Computed values

| Crystal | Space group | Case | Method | Lattice parameter along the a axis [Å] | Cell parameter along the c axis [Å] | avg. dopant–NN distance (4 neighbors) [Å] | Volumetric strain based on volume per atom [%] |
|---|---|---|---|---|---|---|---|
| stannite HgCu2SiTe4 | I-42m, tetragonal | Ir incorporated on the Cu sublattice, 1 of 8 replaced | DFT (r2SCAN) | 6.170 | 11.82 | 2.558 | 0.410 |